Compound	Symmetry	Case	Method	Calculated energy band gap [eV]
half-Heusler MnCoTe	-	uniaxially strained by +1.5% along [111]	HSE06 hybrid DFT	0.00
CoPtSi4	P4/mmm	at 9 GPa	HISS+SOC	0.00